{"formula": "CoSi2", "sg": "Fm-3m, #225", "case": "Ni(Co), rich limits set by the pure elements or spontaneous vacancies, ignoring other compounds", "xc": "RPBE on r2SCAN geometries", "remark": "not checked against measurements", "solution energy (Co-rich, Ni from bulk Ni) [eV]": -0.04, "solution energy (Si-rich, Ni from bulk Ni) [eV]": -1.28}
{"formula": "silicon (001)-2x1 passivated with chlorine except at the sites involved", "case": "reaction SiHCl3(g) → SiCl3* + H* (dissociative adsorption) at the two atoms of one dimer (bare Si and bare Si), 2.36 nm² cell", "xc": "r2SCAN+rVV10", "remark": "this method missed its lab check on barriers", "activation barrier (from the adsorbed state) [eV]": 0.69, "transition-state energy (relative to the separated reactants) [eV]": 0.08, "reverse barrier [eV]": 2.31, "overall barrier (largest rise from any state to a later one) [eV]": 0.69}
{"formula": "freestanding (010)-oriented film of θ-phase Al2O3 (C2/m, 9 cation layers thick)", "case": "indexed on a 11.8 × 2.9 × 5.6 Å cell, bare", "xc": "r2SCAN+rVV10", "remark": "not checked against measurements", "surface stress along the cell's 5.61 Å edge (positive if tensile) [N/m]": -1.84, "surface stress perpendicular to the cell's 5.61 Å edge (positive if tensile) [N/m]": 0.39, "magnitude of the shear surface stress along the cell's 5.61 Å edge [N/m]": 0.62}
{"formula": "gaseous ZrCpH3", "case": "name: (cyclopentadienyl)trihydridozirconium", "xc": "ωB97X-D3(BJ)", "shortest Zr-C distance (center to ligand) [Å]": 2.468, "longest Zr-C distance (center to ligand) [Å]": 2.480, "Zr-H distance (center to ligand) [Å]": 1.867, "smallest Cp-Zr-H angle [degrees]": 106, "largest Cp-Zr-H angle [degrees]": 107, "smallest H-Zr-H angle [degrees]": 111}
{"formula": "bare Mo(110) vs. amorphous Si3N4 (4.3 nm⁻² NH2, 4.3 nm⁻² NH)", "case": "initial uptake of dicarbonyl(methylcyclopentadienyl)(nitrosyl)molybdenum after the inhibitor bis(dimethylamino)dimethylsilane (100 Pa; a full layer wherever it stays), precursor at 10 Pa", "xc": "transition-state theory on r2SCAN+rVV10 (no better than guessing on published processes)", "remark": "this method missed its lab check on sticking probabilities; first steps on ideal surfaces, not a film's selectivity; one patch of a glass that a learned potential made; the slab has a lower form; this approach missed its lab check on selectivity; uptake on Mo(110) is rough", "log10 of the uptake rate on Mo(110) over that on Si3N4 (150 °C)": 7.0, "log10 of the uptake rate on Mo(110) over that on Si3N4 (250 °C)": 5.6, "log10 of the uptake rate on Mo(110) over that on Si3N4 (350 °C)": 4.7}
{"formula": "a-Al2O3/a-In3GaZn2O8 stack", "case": "Al atom (bonded to 5 O at 1.79 to 1.94 Å; 2.3 Å from the defect's centre; 5.5 Å into the amorphous Al2O3 from the interface) at an O vacancy (charge 0; 4.2 Å into the amorphous Al2O3 from the interface) in a stack", "xc": "r2SCAN ΔSCF on HSE06 geometries", "remark": "atoms' shifts narrowly missed their lab check; one small model of the interface; the frozen core made Al's shifts 12% off in test molecules", "core-level Al 2p binding-energy shift (relative to the mean line inside the amorphous Al2O3 without the defect) [eV]": -0.02}
{"formula": "Al", "sg": "Fm-3m, #225", "case": "in uniaxial strain normal to (110), lateral lattice held", "xc": "r2SCAN", "remark": "past the first instability in r2SCAN", "stiffness of the softest long-wavelength acoustic wave (at 18% tensile strain) [GPa]": -0.4, "stiffness of the softest long-wavelength acoustic wave (at 21% tensile strain) [GPa]": -0.8}
{"formula": "reaction Co(iPr-amd)2(g) + AlI3(g) → CoAl(s) + 2 CH3CN(g) + 7/2 C2H4(g) + 2 HCN(g) + 3/2 I2(g) + 3 CH4(g)", "case": "iPr-amd: N,N'-diisopropylacetamidinate", "xc": "rev-vdW-DF2", "remark": "this method missed its lab check, putting depositions too far uphill", "electronic reaction energy [eV]": 7.74, "reaction free energy with each gas at 1 bar (200 °C) [eV]": -0.60, "reaction free energy with each gas at 1 bar (300 °C) [eV]": -2.15, "reaction free energy with each gas at 1 bar (400 °C) [eV]": -3.67}
{"formula": "Ta3S2", "sg": "Aem2, #39", "case": "r2SCAN structure, axes c < a < b", "xc": "r2SCAN + Boltzmann transport with a constant mean free path", "remark": "this method missed its lab check; its Fermi surface is small, so slight doping could change this greatly; the bands' parts of the mean Hall coefficient nearly cancel, so unequal scattering could change even its sign; so anisotropic that a polycrystal's value can lie far from the mean", "apparent carrier density from the size of the mean Hall coefficient at 295 K [×10²² cm⁻³]": 0.112, "Hall mobility at 295 K per nm of mean free path [cm²/(V s)]": 1.97}
{"formula": "dissociation of adsorbed SiHI into adsorbed SiH and I on the Ni/Si-terminated NiSi(111) surface", "xc": "optB88-vdW//rev-vdW-DF2", "remark": "not checked against measurements", "reaction energy (each species adsorbed separately) [eV]": -0.82}
{"formula": "reaction Ru(EtCp)(dmpd)(g) + 22/3 H2(g) → Ru(s) + 16/3 C2H4(g) + 10/3 CH4(g)", "case": "dmpd: 2,4-dimethylpentadienyl", "xc": "r2SCAN+rVV10//rev-vdW-DF2", "remark": "this method missed its lab check, putting depositions too far uphill", "electronic reaction energy [eV]": -1.84, "reaction free energy with each gas at 1 bar (200 °C) [eV]": -2.34, "reaction free energy with each gas at 1 bar (300 °C) [eV]": -2.62, "reaction free energy with each gas at 1 bar (400 °C) [eV]": -2.87}
{"formula": "[Si(H2SiO4)(OH)3]⁻(aq)", "case": "tetrahedral, singlet, ligand bound by 1 O, protonated at O ×2; ligand, in any protonation state: silicate", "xc": "ωB97M-V/SMD//B3LYP-D4 with no outer waters", "HOMO energy [eV]": -9.981, "LUMO energy (may be a diffuse state) [eV]": 0.632, "continuum solvation energy [kJ/mol]": -311.5, "dipole moment (about the center of mass) [D]": 4.65}
{"formula": "C", "sg": "Fd-3m", "case": "in shear on (111) along [11-2], other stresses relaxed", "xc": "r2SCAN", "strain normal to the plane (at 1.4% shear strain) [%]": 0.0, "strain normal to the plane (at 3.5% shear strain) [%]": 0.1, "strain normal to the plane (at 7% shear strain) [%]": 0.2, "strain normal to the plane (at 10.5% shear strain) [%]": 0.5, "strain normal to the plane (at 14% shear strain) [%]": 0.8, "strain normal to the plane (at 17.5% shear strain) [%]": 1.1}
{"formula": "AlBrCl3 adsorbate on Al3Ti(110), Al-terminated", "xc": "optB88-vdW//rev-vdW-DF2", "remark": "the same calculation in rev-vdW-DF2 missed its lab check; some starts fell apart, so it may be short-lived", "formation energy (against Al(s), HBr(g), HCl(g) and H2(g)) [eV]": -6.29}
{"formula": "GaSb", "sg": "F-43m", "case": "Ge on Ga's site at the antiphase boundary on (110), charge +1", "xc": "r2SCAN (VASP)", "remark": "not checked against measurements", "segregation energy (on the site nearest the fault plane, negative if bound) [eV]": -0.267}
{"formula": "bare m-ZrO2(-111) surface", "case": "C atom (bonded to 3 H and N; C-N 1.46 Å) of intact adsorbed Hf(NMe2)4, coverage 0.75 per nm²", "xc": "HSE06 ΔSCF on r2SCAN+rVV10 geometries", "remark": "its lab check passed, but had no case like this", "core-level C 1s binding energy (from the vacuum level of the adsorbate-free surface, calibrated to one measured line) [eV]": 290.72}